Calculated properties

When ordered Sc0.5Al0.5YN2 (P2/m) is calculated with GGA-PBEsol, the E_f is -1.63 eV per atom.
When GeSiCSn (R3m) is calculated with GGA-PBEsol, the E_f is 0.36 eV per atom.
We ran GGA-PBEsol on Au2CdSnS3Se (Cm) and found that its E_f is -0.22 eV per atom.
We ran DFT-LDA on LuGe2TaO8 (I-4) (remark: doubtful: it includes the strain energy of another functional's geometry) and found that its E_f is -2.79 eV per atom.
We ran GGA-PBEsol on ordered Ge0.75Si0.25 (R3m) and found that its E_f is 0.01 eV per atom.
We ran r2SCAN-L on CsNaCdSe2 (I-4m2) and found that its E_f is -1.12 eV per atom.
We ran rVV10 on Si2Te3S (Cm) and found that its E_f is -0.13 eV per atom.
When Ba2CaSrNb2O9 (P-3m1) is calculated with MACE-MPA-0 (machine-learned potential), the E_f is -2.93 eV per atom.
We ran rMS-RPBEl on Ti3Cu (P4/mmm) and found that its E_f is -0.08 eV per atom.
When Sn2HfGeN4 (Cm) is calculated with HSE, the E_f is -0.29 eV per atom.
We ran RPA@r2SCAN on 2H-AuAlO2 and found that its E_f is -2.12 eV per atom.
We ran r²SCAN on HfTiBS (P-3m1) and found that its E_f is -1.27 eV per atom.
We ran BLYP on InGaBAlAs4 (Pm) and found that its E_f is -0.20 eV per atom.
When Ti2Mo3WC3 (P3m1) is calculated with r²SCAN, the E_f is -0.42 eV per atom.
When SrNbNO2 (Ima2) is calculated with GGA-PBEsol, the E_f is -2.38 eV per atom.
When SnPb4SeTe4 (C2/m) is calculated with GGA-PBEsol, the E_f is -0.39 eV per atom.